Calculated properties

AgScTe$_{3}$ (space group P2$_{1}$/m) by r2SCAN+rVV10 => interband absorption edge 0.52 eV, solar-weighted absorptance of an optically thick sample 61 %, visible light transmittance of a 10 nm film 30 %, hyperbolic bandwidth 0.00 eV, ⟨ε$_{2}$^inter⟩ (800–2500 nm) 5.2